At the PW91 level, the (001) surface of Mg2ZnO3 (space group Immm) (18.1 Å film) shows an electron affinity of 2.58 eV.

At the DFT-PBEsol level, VCr₂As₂I₂(001) surface (space group C2/m, monoclinic) (18.4 Å film) shows a density of states within about 0.2 eV of the Fermi level of 0.438 states/eV per atom, a spin polarisation near the Fermi level of 50.98 % and a largest spin moment on one atom of 2.949 μB.

At the DFT-PBEsol level, MgPt3N3F3 (space group Pm) shows a density of states within about 0.4 eV of the Fermi level of 0.334 states/eV per atom.

At the MACE-MPA-0 (machine-learned potential) level, Al₄As₃P (space group P-43m, cubic) shows a formation energy of -0.52 eV/atom.

According to optB88-vdW, NiPtFe₂(110) surface (space group Pmmm, orthorhombic) (6.3 Å film) has a density of states within about 0.2 eV of the Fermi level of 0.831 states/eV per atom, a spin polarisation near the Fermi level of -69.26 % and a largest spin moment on one atom of 2.932 μB.

At the DFT-PBEsol level, Sb₄Se₃Te₃ (space group C2/m, monoclinic) (remark: without LO-TO splitting) shows a highest zone-center phonon frequency of 186 cm-1.

According to r²SCAN+D4, a two-dimensional (2D) nanosheet of BiSb₃Se₂Te₄ (space group Cm, monoclinic) (1 layer) has an electron affinity of 4.18 eV.

According to DFT-PBEsol, Nb substituting for Ti in TiSi (space group Cmmm) (under +1.2% of biaxial strain in the (100) plane, 1 in 16) has a density of states within about 0.4 eV of the Fermi level of 0.591 states/eV per atom.

According to rSCAN, the neutral H self-interstitial in TiH (titanium monohydride) (space group Fm-3m, cubic) (54-atom cell) has a density of states within about 0.4 eV of the Fermi level of 0.723 states/eV per atom.

At the HSE06@PBE level, SnSiO₄(110) surface (space group C222₁, orthorhombic) (15.3 Å film) shows a calculated band gap of 4.45 eV.

According to DFT-PBEsol, Au4As5P (space group Cm) has an energy of mixing from Au2P3 and Au2As3 in the C2/m structure of 36.56 meV/atom.

According to PET-OMat-S (machine-learned potential), PtSe (space group P4₂/m, tetragonal) has a formation energy of -0.29 eV/atom.

According to PET-OMat-S (machine-learned potential), the (001) face of MnTe₂ (manganese ditelluride) (space group Pa-3, cubic) (6.3 Å film) has a surface energy of 0.35 J/m2.

According to DFT (r2SCAN), a neutral Cu vacancy (site 3 of 3) in CdCu3O4 (space group P3m1) (32-atom cell, from the pure elements) (remark: doubtful) has a formation energy of 1.66 eV.

At the DFT (LDA) level, Cu₂SSe (space group P3m1, trigonal) shows a density of states within about 0.4 eV of the Fermi level of 0.321 states/eV per atom.

At the HSEsol level, the (010) face of HfTiO₄ (hafnium titanate) (space group P2₁/m, monoclinic) (3.8 Å film) shows a calculated band gap of 5.77 eV. Measurements on HfTiO4 (orthorhombic, Pbcn) find an optical gap of 3.42 eV (film, annealed, indirect allowed transition, XPS Hf:Ti 0.38:0.62, optical absorption).

According to PBE+D3(BJ), a two-dimensional (2D) nanosheet of AlCl₃ (aluminum chloride) (space group C2/m, monoclinic) (1 layer) has an electron affinity of 2.38 eV.

According to MACE-MPA-0 (machine-learned potential), C14 Al₂Hf(10-10) surface (space group P6₃/mmc, hexagonal) (9.1 Å film) has a surface energy of 1.66 J/m2.

At the TPSS level, rock-salt YN (space group Fm-3m) (remark: doubtful: the gap is so narrow that the bands may be crossed or inverted) shows a calculated band gap of 0.14 eV. In the lab, it shows a band gap of 1.5 eV.

According to rSCAN, Al₂PSb(11-20) surface (space group R3m, rhombohedral) (10.3 Å film) has an electron affinity of 4.62 eV.

At the revPBE level, a two-dimensional (2D) nanosheet of Hf₂N₂IBr (remark: doubtful) shows an ionization energy of 5.30 eV.

According to DFT-PBEsol, neutral H at an interstitial site in ZnMgO₂ (space group Amm2, orthorhombic) (under -0.5% of biaxial strain in the (10-10) plane, 32-atom cell) has a calculated widest gap near the Fermi level of 0.997 eV and a calculated gap between filled and empty levels of 0.000 eV. Experimentally, Mg0.5Zn0.5O (alloy) has a band gap of 4.5 eV (film, metastable solid solution).

At the WC level, NiVSi (space group F-43m, cubic) shows a density of states within about 0.2 eV of the Fermi level of 1.319 states/eV per atom, a mean Fermi velocity of 1.297 10⁵ m/s, a spin polarisation near the Fermi level of 87.07 % and a largest spin moment on one atom of 0.829 μB.

According to DFT-PBE, a (001)-oriented film of CoIrSi₂ (about 9 Å thick, with Ru for the outermost Ir) has a density of states within about 0.2 eV of the Fermi level of 0.509 states/eV per atom.